According to DFT-PBE, Ga2Al3P3As2 [Cm] has a shortest distance from Al to its first shell of neighbours of 2.387 Å and a longest distance from Al to its first shell of neighbours of 2.477 Å.
At the DFT-PBEsol level, InGaAl2SbAs3 [Pm] shows a shortest distance from Al to its first shell of neighbours of 2.492 Å and a longest distance from Al to its first shell of neighbours of 2.598 Å.
At the DFT-PBEsol level, Mg2GaAl3O8 [Cm] shows a shortest distance from Al to its first shell of neighbours of 1.758 Å and a longest distance from Al to its first shell of neighbours of 2.038 Å.